DFT results

PET-MAD-S 1.6 (machine-learned potential) predicts that ordered Rb<sub>0.5</sub>K<sub>0.5</sub>F in Fm-3m, no. 225 has a lowest q = 0 optical phonon frequency ν<sub>opt</sub> (minus sign if imaginary) of 126.3 cm^-1.
r²SCAN predicts that MnP-type tungsten phosphide in Pnma, no. 62 ((010) biaxial strain, ε = -1%) has a lowest q = 0 optical phonon frequency ν<sub>opt</sub> (minus sign if imaginary) of 129.8 cm^-1.